## an O vacancy with added 2 H near the interface of amorphous Al2O3 on monolayer WSe2, 1.7 Å into the amorphous Al2O3 from interface 1
r2SCAN+rVV10 results
remark: one site in one model; a metastable level in HSE06; includes a wider rearrangement of the stack; the same calculation in HSE06 missed its lab check
trap energy above the valence band of 1L WSe2, +2/+1 transition: 1.12 eV